Formula	Space group	Functional	Remark	Result
CuAg2Al3S6	C2	LDA	doubtful: it includes the strain energy of another functional's geometry	formation enthalpy -0.82 eV atom⁻¹
tetragonal Rb2MgSiS4	I-42m	DD-r2SCANH	-	computed min. direct gap 5.962 eV
trigonal Na2LaAgI6	P-3m1	r2SCAN	doubtful	reciprocal of the direction-averaged inverse hole effective mass 3.066 mₑ
trigonal HfMo2SiC4	P3m1	PBEsol	-	average volume per atom 12.7 A^3/atom